W2MoAl3N6 in P3m1, neutral Al-site vacancy (site 2 of 3), 48-atom supercell, referenced to the pure elements
functional: r2SCAN meta-GGA
formation energy: 6.78 eV

Fe2CoNi5 in Pbam, neutral Ni on the Co site, 32-atom supercell, referenced to the pure elements
functional: MACE-MPA-0 (machine-learned potential)
formation energy: -0.12 eV

TiTaRuCo5 in Pmm2, neutral Ti-site vacancy, 32-atom supercell, referenced to the pure elements
functional: r2SCAN+rVV10
remark: doubtful: it includes the strain energy of another functional's geometry
formation energy: 1.48 eV

NaYP2S6 in P-1, neutral P-site vacancy (site 1 of 2), 40-atom supercell, referenced to the pure elements
functional: r2SCAN+D3(BJ)-ATM
remark: doubtful: it includes the strain energy of another functional's geometry
formation energy: 3.53 eV

YCu6Ge2 in P4/mmm, neutral B at an interstitial site, 36-atom supercell, referenced to the pure elements
functional: rMS-RPBEl
remark: doubtful: it includes the strain energy of another functional's geometry
formation energy: 1.61 eV

Y7Rh3 in P63mc, neutral Y-site vacancy (site 2 of 3), in the yttrium-rich limit, using a cell of 40 atoms
functional: SevenNet-0 (machine-learned potential)
formation energy: 1.96 eV

In4Ga3As2Sb5 in P1, neutral As on the Ga site (next to 6 Sb), 28-atom supercell, referenced to the pure elements
functional: DFT (PBEsol)
formation energy: 0.13 eV

Cd3HgZn4S8 in Pm, neutral F at an interstitial site, 32-atom supercell, referenced to the pure elements
functional: SevenNet-l3i5+D3(BJ) (machine-learned potential)
formation energy: -1.97 eV

PdNi3Se6 in R3, neutral Ni-site vacancy (site 2 of 3), 30-atom supercell, referenced to the pure elements
functional: r2SCAN meta-GGA
formation energy: 1.48 eV

GeSi3 in P-4m2, neutral Ge-site vacancy (site 1 of 2), in the silicon-rich limit, using a cell of 48 atoms
functional: r2SCAN meta-GGA
remark: doubtful: a label or description may not fit the structure that was computed
formation energy: 3.16 eV

Ca2Pt3AuGe4 in P-4m2, neutral Ge vacancy (site 2 of 3), 30-atom cell, from the pure elements
functional: DFT-LDA
remark: doubtful: it includes the strain energy of another functional's geometry
formation energy: 1.70 eV

La2RhAu3Zn4 in P-4m2, neutral La-on-Au antisite (4-fold site), 30-atom cell, from the pure elements
functional: BEEF-vdW
remark: doubtful: it includes the strain energy of another functional's geometry
formation energy: 1.54 eV

FeNi14Si in P4/mmm, neutral H at an interstitial site, 32-atom supercell, referenced to the pure elements
functional: r2SCAN+rVV10
remark: doubtful: it includes the strain energy of another functional's geometry
formation energy: 0.06 eV

W2Mo3S9Se, neutral Se on the S site (site 1 of 9) in a sheet, 30-atom supercell, referenced to the pure elements
functional: r2SCAN meta-GGA
formation energy: 0.41 eV

W11Mo5 in Pm, neutral Mo-site vacancy (site 3 of 4), in the tungsten-rich limit, using a cell of 32 atoms
functional: r2SCAN+D3(BJ)-ATM
formation energy: 3.70 eV

MgCu5Ga2 in P4/mmm, neutral O at an interstitial site, 32-atom supercell, referenced to the pure elements
functional: MACE-MPA-0 (machine-learned potential)
formation energy: -2.06 eV

CrPdAu2 in P4/mmm, neutral Au-on-Pd antisite, 32-atom cell, from the pure elements
functional: DFT (PBEsol)
formation energy: 0.43 eV

K2MgCl2I2 in I4/mmm, neutral H at an interstitial site, 35-atom supercell, referenced to the pure elements
functional: DFT (PBEsol)
formation energy: 2.15 eV

Ge3Si in Pmmn, neutral Si-site vacancy, in the silicon-rich limit, using a cell of 32 atoms
functional: PET-OMAD-S (machine-learned potential)
formation energy: 2.16 eV

Ge15C in P1, neutral F interstitial, 32-atom cell, C-rich
functional: PET-MAD-S 1.6 (machine-learned potential)
formation energy: -1.83 eV

In3Ga3P4As2 in Pmm2, neutral P on the In site (next to 2 As and 2 P), 24-atom supercell, referenced to the pure elements
functional: SevenNet-l3i5 (machine-learned potential)
formation energy: 1.33 eV

Ru5CuAl6 in Immm, neutral N at an interstitial site, 24-atom supercell, referenced to the pure elements
functional: vdW-DF-C09
remark: doubtful: it includes the strain energy of another functional's geometry
formation energy: 0.58 eV

LuCr4Al8 in I4/mmm, neutral Lu on the Al site (12-fold site), 26-atom supercell, referenced to the pure elements
functional: r2SCAN meta-GGA
remark: doubtful: the cells may be in different spin or electronic states, so their differences needn't come from the stated change
formation energy: 0.57 eV

Pd4In3Al in P4/mmm, neutral Pd on the In site (next to 1 Al, 5 In and 8 Pd), 32-atom supercell, referenced to the pure elements
functional: N12
remark: doubtful: it includes the strain energy of another functional's geometry
formation energy: 0.25 eV

ZrZnGa2 in P4/mmm, neutral Zn-site vacancy, 32-atom supercell, referenced to the pure elements
functional: HSE06 hybrid DFT
remark: doubtful: it includes the strain energy of another functional's geometry
formation energy: 0.78 eV

FeAlSi in I4mm, neutral Fe vacancy, 27-atom cell, from the pure elements
functional: DFT (PBEsol)
formation energy: 2.14 eV

SrCu7O12 in Im-3, neutral O-site vacancy, 40-atom supercell, referenced to the pure elements
functional: DFT (PBEsol)
formation energy: 0.85 eV

Pd5Al2 in P-1, neutral Pd-site vacancy (13-fold site), in the aluminum-rich limit, using a cell of 28 atoms
functional: vdW-DF3-opt1
remark: doubtful: it includes the strain energy of another functional's geometry
formation energy: 0.77 eV

Pd6B in C2/c, neutral H interstitial, 42-atom cell, B-rich
functional: N12
remark: doubtful: it includes the strain energy of another functional's geometry
formation energy: -0.14 eV

Mg3La4Co2 in P2/m, neutral La-site vacancy (15-fold site), 36-atom supercell, referenced to the pure elements
functional: r2SCAN+SOC
remark: doubtful: it includes the strain energy of another functional's geometry
formation energy: 2.42 eV

Lu2Ge2O7 in C2/m, neutral Ge-site vacancy, 33-atom supercell, referenced to the pure elements
functional: r2SCAN-L
remark: doubtful: it includes the strain energy of another functional's geometry
formation energy: 11.22 eV

WRhPt14 in P4/mmm, neutral Pt-site vacancy (site 2 of 5), 32-atom supercell, referenced to the pure elements
functional: r2SCAN meta-GGA
formation energy: 0.80 eV